crystal; functional; remark; result
TiSi2(111) (C54 structure)–CuZn(110) interface; r2SCAN+rVV10; -; "separation work 2.33 J m⁻²; work of adhesion (capped at twice the metal surface energy) 2.33 J m⁻²; contact angle 64 degrees; equilibrium interface separation deq 1.49 angstrom"
Fm-3m Au(111) on I-42d CuAlSe2(103); r2SCAN+rVV10; this method failed a lab check: work of separation; ideal work of separation (W_sep) 1.03 J m⁻²